Computed values

We ran r2SCAN+rVV10 on Si0.5Ge0.5(100)-(2×1) with Cl-capped dimers (one Cl per dimer atom) and adsorbed AlCl3 (non-dissociative adsorption, θ = 0.82 nm⁻²) (remark: not checked against measurements; one random arrangement of the alloy) and found that its E_ads (vs. ½ Al2Cl6) is 0.10 eV.